Formula  Symmetry  System  Method  Remark  Result
Si-I  -  Te–Bi defect pair (TeSi–BiSi), lowest-energy structure taken separately for each charge  HSE06  the pair may not be bound  min eig(Pij), elastic dipole tensor, q = +3, EF − E_VBM = 0 (positive for expansion) 16.5 eV; P2 (principal elastic dipole components ordered P1 ≤ P2 ≤ P3, positive = expansive), q = +3, EF = E_VBM 18.3 eV; largest principal elastic dipole component, q = +3, Fermi level referenced to and set at the VBM (positive sign for lattice dilation) 18.3 eV
4H-SiC  No. 186  Nb substitutional on Si (NbSi), lowest-energy structure taken separately for each charge  r2SCAN  not checked against measurements  min eig(Pij), elastic dipole tensor, q = +1, EF − E_VBM = 0 (positive for expansion) 3.8 eV; P2 (principal elastic dipole components ordered P1 ≤ P2 ≤ P3, positive = expansive), q = +1, EF = E_VBM 13.6 eV; largest principal elastic dipole component, q = +1, Fermi level referenced to and set at the VBM (positive sign for lattice dilation) 13.6 eV
monoclinic HfO2  P21/c  Ti on Hf's site next to interstitial Li, in its lowest form at each charge  r2SCAN  the supercell may bias an open shell's anisotropy; not checked against measurements  minimum principal component of the elastic dipole tensor for q = 0 (positive = expansive) -4.3 eV; median of the three elastic dipole tensor eigenvalues for the defect with charge 0 (positive when the crystal tends to expand) -1.9 eV; elastic dipole tensor, max. principal value (q = 0, > 0 for expansion) 3.8 eV
cubic GaAs  -  Zn–Sn defect pair (ZnGa–SnGa), lowest-energy structure taken separately for each charge  HSE06  -  minimum principal component of the elastic dipole tensor for q = 0 (positive = expansive) 4.4 eV; median of the three elastic dipole tensor eigenvalues for the defect with charge 0 (positive when the crystal tends to expand) 4.7 eV; elastic dipole tensor, max. principal value (q = 0, > 0 for expansion) 4.8 eV
monoclinic Ga2O3  -  Zn–N defect pair (ZnGa–NO), lowest-energy structure taken separately for each charge  HSE06  not checked against measurements  minimum principal component of the elastic dipole tensor for q = 0 (positive = expansive) -3.3 eV; median of the three elastic dipole tensor eigenvalues for the defect with charge 0 (positive when the crystal tends to expand) 7.5 eV; elastic dipole tensor, max. principal value (q = 0, > 0 for expansion) 12.4 eV
zincite (ZnO)  -  vacancy–S defect pair (VO–SO), ground-state configuration along the migration path  r2SCAN  a rival form or path lies close; not checked against measurements  min eig(Pij), elastic dipole tensor, q = +2, EF − E_VBM = 0 (positive for expansion) 19.7 eV; P2 (principal elastic dipole components ordered P1 ≤ P2 ≤ P3, positive = expansive), q = +2, EF = E_VBM 25.2 eV; largest principal elastic dipole component, q = +2, Fermi level referenced to and set at the VBM (positive sign for lattice dilation) 26.7 eV
hexagonal GaN  -  Mg–Li defect pair (MgGa–LiGa), lowest-energy structure taken separately for each charge  DD-r2SCAN  the pair may not be bound; not checked against measurements  min eig(Pij), elastic dipole tensor, q = -2, EF − E_VBM = 0 (positive for expansion) 6.1 eV; P2 (principal elastic dipole components ordered P1 ≤ P2 ≤ P3, positive = expansive), q = -2, EF = E_VBM 7.5 eV; largest principal elastic dipole component, q = -2, Fermi level referenced to and set at the VBM (positive sign for lattice dilation) 8.4 eV
ordered Hf0.5Zr0.5O2  No. 7  Sr–Si defect pair (SrHf–SiHf), atomically ordered alloy, global-minimum geometry for each charge state q  DD-r2SCAN  not checked against measurements  min eig(Pij), elastic dipole tensor, q = -2, EF − E_VBM = 0 (positive for expansion) -0.5 eV; P2 (principal elastic dipole components ordered P1 ≤ P2 ≤ P3, positive = expansive), q = -2, EF = E_VBM 19.5 eV; largest principal elastic dipole component, q = -2, Fermi level referenced to and set at the VBM (positive sign for lattice dilation) 27.1 eV
sinoite (Si2N2O)  -  vacancy–Al defect pair (VN–AlSi), lowest-energy structure taken separately for each charge  r2SCAN  the pair may not be bound; not checked against measurements  min eig(Pij), elastic dipole tensor, q = -2, EF − E_VBM = 0 (positive for expansion) -1.1 eV; P2 (principal elastic dipole components ordered P1 ≤ P2 ≤ P3, positive = expansive), q = -2, EF = E_VBM 11.0 eV; largest principal elastic dipole component, q = -2, Fermi level referenced to and set at the VBM (positive sign for lattice dilation) 19.4 eV
B1 MgO  -  Ga–B defect pair (GaMg–BMg), lowest-energy structure taken separately for each charge  DD-r2SCAN  not checked against measurements  minimum principal component of the elastic dipole tensor for q = 0 (positive = expansive) 3.7 eV; median of the three elastic dipole tensor eigenvalues for the defect with charge 0 (positive when the crystal tends to expand) 18.3 eV; elastic dipole tensor, max. principal value (q = 0, > 0 for expansion) 24.0 eV
argutite (GeO2)  -  Si–Al defect pair (SiGe–AlGe), lowest-energy structure taken separately for each charge  DD-r2SCAN  the supercell may bias an open shell's anisotropy; not checked against measurements  minimum principal component of the elastic dipole tensor for q = 0 (positive = expansive) -9.4 eV; median of the three elastic dipole tensor eigenvalues for the defect with charge 0 (positive when the crystal tends to expand) -7.2 eV; elastic dipole tensor, max. principal value (q = 0, > 0 for expansion) -2.8 eV
BN  F-43m  C on B's site next to O on N's site, in its lowest form at each charge  HSE06  not checked against measurements  minimum principal component of the elastic dipole tensor for q = 0 (positive = expansive) -5.4 eV; median of the three elastic dipole tensor eigenvalues for the defect with charge 0 (positive when the crystal tends to expand) -5.4 eV; elastic dipole tensor, max. principal value (q = 0, > 0 for expansion) 22.2 eV
A-type La2O3  -  Sr–Si defect pair (SrLa–SiLa), lowest-energy structure taken separately for each charge  r2SCAN  not checked against measurements  minimum principal component of the elastic dipole tensor for q = 0 (positive = expansive) -11.5 eV; median of the three elastic dipole tensor eigenvalues for the defect with charge 0 (positive when the crystal tends to expand) -10.3 eV; elastic dipole tensor, max. principal value (q = 0, > 0 for expansion) 2.6 eV
wurtzite BeO  No. 186  interstitial Sb (Sb_i), ground-state configuration along the migration path  r2SCAN  a rival form or path lies close; not checked against measurements  min eig(Pij), elastic dipole tensor, q = -1, EF − E_VBM = 0 (positive for expansion) 37.8 eV; P2 (principal elastic dipole components ordered P1 ≤ P2 ≤ P3, positive = expansive), q = -1, EF = E_VBM 48.4 eV; largest principal elastic dipole component, q = -1, Fermi level referenced to and set at the VBM (positive sign for lattice dilation) 67.7 eV
β-Si3N4  No. 176  vacancy–Hf defect pair (VN–HfSi), lowest-energy structure taken separately for each charge  r2SCAN  the supercell may bias an open shell's anisotropy; not checked against measurements  minimum principal component of the elastic dipole tensor for q = 0 (positive = expansive) 9.2 eV; median of the three elastic dipole tensor eigenvalues for the defect with charge 0 (positive when the crystal tends to expand) 10.7 eV; elastic dipole tensor, max. principal value (q = 0, > 0 for expansion) 11.7 eV
zinc-blende InP  F-43m  Be on In's site next to N on P's site, in its lowest form at each charge  r2SCAN  -  min eig(Pij), elastic dipole tensor, q = +2, EF − E_VBM = 0 (positive for expansion) 2.8 eV; P2 (principal elastic dipole components ordered P1 ≤ P2 ≤ P3, positive = expansive), q = +2, EF = E_VBM 6.1 eV; largest principal elastic dipole component, q = +2, Fermi level referenced to and set at the VBM (positive sign for lattice dilation) 10.6 eV
α-Al2O3  R-3c  Hf on Al's site next to Y on Al's site, in its lowest form at each charge  HSE06  not checked against measurements  min eig(Pij), elastic dipole tensor, q = -1, EF − E_VBM = 0 (positive for expansion) 36.1 eV; P2 (principal elastic dipole components ordered P1 ≤ P2 ≤ P3, positive = expansive), q = -1, EF = E_VBM 45.9 eV; largest principal elastic dipole component, q = -1, Fermi level referenced to and set at the VBM (positive sign for lattice dilation) 57.5 eV
wurtzite AlN  P63mc  Sc on Al's site next to Sc on Al's site, in its lowest form at each charge  r2SCAN  not checked against measurements  minimum principal component of the elastic dipole tensor for q = 0 (positive = expansive) 12.0 eV; median of the three elastic dipole tensor eigenvalues for the defect with charge 0 (positive when the crystal tends to expand) 21.7 eV; elastic dipole tensor, max. principal value (q = 0, > 0 for expansion) 22.1 eV
alpha-quartz SiO2  No. 154  vacancy–Zr defect pair (VO–ZrSi), lowest-energy structure taken separately for each charge  DD-r2SCAN  not checked against measurements  minimum principal component of the elastic dipole tensor for q = 0 (positive = expansive) -2.4 eV; median of the three elastic dipole tensor eigenvalues for the defect with charge 0 (positive when the crystal tends to expand) 5.2 eV; elastic dipole tensor, max. principal value (q = 0, > 0 for expansion) 8.2 eV
bixbyite In2O3  No. 206  Ga–Ga defect pair (GaIn–GaIn), lowest-energy structure taken separately for each charge  DD-r2SCAN  the pair may not be bound; not checked against measurements  minimum principal component of the elastic dipole tensor for q = 0 (positive = expansive) -20.4 eV; median of the three elastic dipole tensor eigenvalues for the defect with charge 0 (positive when the crystal tends to expand) -19.8 eV; elastic dipole tensor, max. principal value (q = 0, > 0 for expansion) -16.1 eV
rhombohedral AlLaO3  No. 167  Mg–F defect pair (MgAl–FO), lowest-energy structure taken separately for each charge  HSE06  rough, as the host's stress is far from linear; not checked against measurements  minimum principal component of the elastic dipole tensor for q = 0 (positive = expansive) 7.3 eV; median of the three elastic dipole tensor eigenvalues for the defect with charge 0 (positive when the crystal tends to expand) 9.3 eV; elastic dipole tensor, max. principal value (q = 0, > 0 for expansion) 9.9 eV
zinc-blende AlAs  F-43m  Te on As's site next to a vacancy of Al, in its lowest form at each charge  HSE06  the spin is unsure; not checked against measurements  minimum principal component of the elastic dipole tensor for q = 0 (positive = expansive) -0.4 eV; median of the three elastic dipole tensor eigenvalues for the defect with charge 0 (positive when the crystal tends to expand) 0.0 eV; elastic dipole tensor, max. principal value (q = 0, > 0 for expansion) 3.5 eV
cubic Y2O3  No. 206  Bi substitutional on Y (BiY), lowest-energy structure taken separately for each charge  DD-r2SCAN  not checked against measurements  min eig(Pij), elastic dipole tensor, q = -2, EF − E_VBM = 0 (positive for expansion) 14.2 eV; P2 (principal elastic dipole components ordered P1 ≤ P2 ≤ P3, positive = expansive), q = -2, EF = E_VBM 16.2 eV; largest principal elastic dipole component, q = -2, Fermi level referenced to and set at the VBM (positive sign for lattice dilation) 17.5 eV
zircon-type ZrSiO4  -  vacancy–La defect pair (VO–LaZr), lowest-energy structure taken separately for each charge  r2SCAN  the supercell may bias an open shell's anisotropy; not checked against measurements  min eig(Pij), elastic dipole tensor, q = -2, EF − E_VBM = 0 (positive for expansion) 14.6 eV; P2 (principal elastic dipole components ordered P1 ≤ P2 ≤ P3, positive = expansive), q = -2, EF = E_VBM 22.3 eV; largest principal elastic dipole component, q = -2, Fermi level referenced to and set at the VBM (positive sign for lattice dilation) 28.6 eV